{"compound": "bismuth selenobromide", "space_group": "P6_3mc", "system": "two-dimensional structure, 3 layers thick", "method": "MS2", "remark": "doubtful", "electron affinity [eV]": 5.5}
{"compound": "AgSbSe", "space_group": "Pnma", "system": "(010) surface, 6.4 Å film", "method": "PBEsol", "electron affinity [eV]": 4.3}